According to mBEEF, Fe8P2Sb5As in Cm has a N(E) within ~0.4 eV of E_F of 0.504 states/eV per atom, a spin polarisation of the electronic states near the Fermi level of -10.43 % and a maximum local spin moment of 1.380 μB.
According to AM05, Pb2SiS4 in No. 40 has a conduction-band effective mass of 0.85 mₑ.
According to r²SCAN+D3(BJ), HfZr3S3Se5 in No. 8 (sheared by +3% between the [010] and [100] axes) has an E(ε) − E(0) of 0.790 meV/atom and a shear stress σ_s of 0.352 GPa.
At the DFT-PBEsol level, CuInSi2O6 in No. 146 (remark: doubtful: the gap is so narrow that the bands may be inverted) shows a conduction-band effective mass of 0.35 mₑ.